DFT results

## HfGe4SiN8 (C2/m), uniaxial strain ε = -1.5% along [001]
DFT-PBE results
directionally averaged hole effective mass (harmonic mean): 0.477 mₑ

## NbTaAg2O6 (R3), (0001)-plane biaxial strain: +4.5%
DFT-PBEsol results
mean atomic volume: 12 Å^3/atom

## GaScP2O8 (P-4), (001)-plane biaxial strain: -1%
DFT-PBEsol results
me*: 0.70 mₑ

## AlGaSc2O6 (Cm), uniaxial strain ε = -1.5% along [100]
SevenNet-0 (machine-learned potential) results
mean atomic volume: 11 Å^3/atom

## Ti4C3N (Pm-3m)
PET-OMAD-S (machine-learned potential) results
isotropic aggregate VP: 9.701 km s⁻¹
transverse acoustic velocity vT in polycrystalline form: 5.696 km s⁻¹
θD^el: 881.0 K

## CaC2-type lutetium dicarbide
DFT-PBEsol results
electronic density of states near the Fermi level (within about 0.2 eV): 0.225 states/eV per atom
mean Fermi velocity ⟨vF⟩: 10.29 10⁵ m/s

## Zn4SeTe3 (P4mm)
DFT (LDA) results
directionally averaged hole effective mass (harmonic mean): 0.254 mₑ
arithmetic mean of the Voigt and Reuss shear moduli: 15.60 GPa
isotropic Young's modulus in the Voigt–Reuss–Hill (VRH) scheme: 38.68 GPa

## Al2GaN3 (Cm), uniaxial strain ε = -1.2% along [100]
DFT-PBE results
me*: 0.26 mₑ

## ceria (CeO2) (Fm-3m)
PBE+D3(BJ) results
lowest zone-centre optic mode frequency (negative when imaginary): 297.5 1/cm

## AlSbO4 (aluminium antimonate) (P3121)
RPBE results
computed VBM–CBM gap: 2.9 eV

## Al3Nb4C6 (P63/mmc), same cell size and shape as Zr4Al3C6
DFT-PBE results
electronic density of states near the Fermi level (within about 0.4 eV): 0.247 states/eV per atom

## rock-salt lead(II) selenide (Fm-3m)
PET-MAD-S 1.6 (machine-learned potential) results
remark: without LO-TO splitting
maximum zone-center phonon frequency (no LO-TO splitting): 45 1/cm
experimental value: zone-centre TO phonon = 44 cm⁻¹ (300 K)